First-principles data

r2SCAN run on monoclinic Li6TlSn8Br24 (lithium thallium tin bromide) (space group C2, no. 5), (100) surface plane finished: IP = 6.41 eV
r2SCAN run on trigonal Ca6Y2O9 (calcium yttrium oxide) (space group P-31m, no. 162), (2-1-12) surface plane finished: IP = 4.46 eV
r2SCAN run on orthorhombic BaCuScSe3 (barium copper scandium selenide) (space group Cmcm, no. 63), (130) surface plane finished: IP = 4.11 eV
r2SCAN run on cubic Na2MoO4 (sodium molybdenum oxide) (space group Fd-3m, no. 227), (100) surface plane finished: IP = 6.71 eV
r2SCAN run on trigonal Nd6O7Se2 (space group P-3m1, no. 164), (01-16) surface plane (remark: 4f levels left out) finished: IP = 4.57 eV
r2SCAN run on LaVO4 (space group I41/a), (001) surface finished: IP = 7.06 eV
r2SCAN run on cubic H2OZn (space group P213, no. 198), (100) surface plane finished: IP = 7.10 eV
r2SCAN run on beta-Ga2Se3 (space group Cc), (010) surface finished: IP = 5.67 eV
r2SCAN+rVV10 run on cubic Tl3NbS4 (thallium niobium sulfide) (space group I-43m, no. 217), (110) surface plane finished: IP = 5.57 eV
r2SCAN run on LiAlN (space group P-3m1), (0001) surface finished: IP = 1.79 eV
r2SCAN run on tetragonal Ba2ThTa2N6 (barium thorium tantalum nitride) (space group I4/mmm, no. 139), (001) surface plane finished: IP = 2.25 eV
r2SCAN run on orthorhombic YPtAlO5 (yttrium platinum aluminum oxide) (space group Pbam, no. 55), (100) surface plane finished: IP = 5.13 eV
r2SCAN run on orthorhombic K2UW2O10 (potassium uranium tungsten oxide) (space group Pnma, no. 62), (013) surface plane finished: IP = 6.51 eV
r2SCAN+rVV10 run on tetragonal NaSr2BiTe (sodium strontium bismuth telluride) (space group P4/nmm, no. 129), (001) surface plane finished: IP = 3.67 eV
r2SCAN+rVV10 run on orthorhombic Li7BiS2 (lithium bismuth sulfide) (space group Pnma, no. 62), (100) surface plane finished: IP = 3.74 eV
r2SCAN run on monoclinic Ag3Hg2Mg2Na2S14Tl5 (space group C2/m, no. 12), (711) surface plane finished: IP = 5.21 eV
r2SCAN run on trigonal HgO6Sb2 (space group P-31m, no. 162), (0001) surface plane finished: IP = 7.49 eV
r2SCAN run on monoclinic AgMg2InS4 (silver magnesium indium sulfide) (space group Cm, no. 8), (010) surface plane finished: IP = 5.83 eV
r2SCAN+U run on orthorhombic GeMoO4 (space group P21212, no. 18), (101) surface plane finished: IP = 6.26 eV
r2SCAN+rVV10 run on rhombohedral FrNb3O6 (francium niobium oxide) (space group R-3, no. 148), (0001) surface plane finished: IP = 2.18 eV
r2SCAN run on LiRh2O4 (space group P21/c), (001) surface finished: IP = 4.97 eV
r2SCAN run on 2H-NaS2Ta, (0001) surface plane finished: IP = 2.04 eV
r2SCAN run on LiNbO2 (space group P63/mmc), (0001) surface finished: IP = 1.30 eV
r2SCAN run on TlCaPb2SnV3O12 (space group P-1), (011) surface finished: IP = 6.26 eV
r2SCAN+rVV10 run on orthorhombic Tl2CuVSe4 (thallium copper vanadium selenide) (space group Fddd, no. 70), (001) surface plane finished: IP = 5.32 eV
r2SCAN run on trigonal La4Pt6O19 (lanthanum platinum oxide) (space group P-3m1, no. 164), (0001) surface plane finished: IP = 5.96 eV
r2SCAN run on palmierite-type O8Sr3V2, (10-11) surface plane finished: IP = 4.96 eV
r2SCAN run on monoclinic BiMgO5P (space group P21/c, no. 14), (101) surface plane finished: IP = 7.17 eV
r2SCAN+rVV10 run on trigonal AlGeTe (space group P-3m1, no. 164), (0001) surface plane finished: IP = 4.93 eV
r2SCAN run on rhombohedral Ba4CaO12Se2Zn (space group R-3m, no. 166), (10-17) surface plane finished: IP = 4.86 eV
r2SCAN run on monoclinic O5Sb2Si (space group P21/c, no. 14), (100) surface plane finished: IP = 5.47 eV
r2SCAN run on monoclinic CdCu2S2Se2Si (space group C2, no. 5), (100) surface plane finished: IP = 5.03 eV